First-principles data

amorphous InGaZnO4 with a low mass density of 5.53 g cm⁻³, In atom (bonded to 6 O; 3.10 Å from the defect) at interstitial H (charge -1; as a hydroxyl; nearest metals In at 2.5 Å, Ga at 2.6 Å, In at 2.8 Å, In at 2.8 Å and Zn at 2.9 Å) by r2SCAN meta-GGA (remark: not checked against measurements; a learned potential made the glass; it may ionize in a larger cell; metals trap two of the electrons, and in HSE06 such forms are almost never as stable as charge +1; without the cell's charged background, about 0.2 eV higher per unit of positive charge; with the core hole its sign may differ) => In 1s BE shift (initial state only) vs. mean In BE of the defect-free film -0.13 eV, defect-induced initial-state shift in the In 1s binding energy of the same atom 0.06 eV